Simulation summary

Compound & Symmetry & System & Theory & Calculated VBM–CBM gap [eV] \\
\hline
GdTa0.25Nb0.75O4 & C2/c & random alloy & DFT-HSE06 & 5.29 \\
Ni0.75Mg0.25WO4 & P2/c & disordered solid solution & DFT-HSE06 & 4.14 \\